| Crystal | Symmetry | System | Theory | Remark | Result | expt. |
|---|---|---|---|---|---|---|
| RbAg2VO4 | #121 | - | r²SCAN+rVV10 | - | theoretical density 5.57 g/cm3; signed distance to the hull of all other phases (positive above) 15 meV/atom; cohesive energy 4.58 eV per atom | - |
| Fe2O3 | #44 | (011)-oriented surface | r2SCAN | may be polar | surface energy σ 1.04 J m⁻² | Fe2O3 (haematite, R-3c): mean surface energy = 1.357 J/m² (surface free energy in vacuo) |
| Ga5O6(BO3) | #36 | - | HSE06 | - | E_f -2.06 eV per atom | - |
| NaLiTlMgSbSe4 | #186 | (21-30)-oriented surface | r²SCAN+rVV10 | - | surface energy σ 0.48 J m⁻² | - |
| Ge3Se5F2 | P21 | - | HSE06+D3 | - | cell volume per atom 23.9 Å³ per atom | - |
| Bi3SbS6 | #8 | - | r²SCAN+rVV10 | - | E_f -0.37 eV per atom | - |
| Cu2MgI4 | #121 | - | HSE06 | - | computed E_g^dir 3.41 eV | - |
| RbBiO3 | R-3 | - | r2SCAN | - | magnetic moment 0.00 μB/atom | - |
| Y2HfSnW2O12 | #7 | - | r2SCAN | - | cell volume per atom 12.3 Å³ per atom | - |
| BiCuS | #1 | (001)-oriented surface | the study of adsorption in HSE06+D4 (starting from r²SCAN's structures) | - | adsorption energy E_ads of HCOO calculated using HSE06 with the D4 dispersion correction -0.86 eV | - |
| Ta2MnCo3 | #166 | - | r2SCAN | - | theoretical density 12.81 g/cm3; signed distance to the hull of all other phases (positive above) 139 meV/atom; cohesive energy 5.64 eV per atom; DOS at the Fermi level 1.05 per eV per atom | - |
| SrLaNiCu2 | Cmcm | (010) surface | RPBE | on (010), next to Cu, La, Ni and Sr | RPBE dissociative adsorption energy of N2 (adjacent fragments) -1.38 eV | - |